First-principles data

r²SCAN gives tetragonal Li2PaUN4 [I-4m2] a depth of the opposite-spin VBM below the overall VBM of 1.12 eV and a conduction band edge splitting ΔEc between spin channels of 0.37 eV.
r2SCAN+U gives monoclinic MgPuO4 [P21/c] a depth of the opposite-spin VBM below the overall VBM of 0.56 eV and a conduction band edge splitting ΔEc between spin channels of 0.88 eV.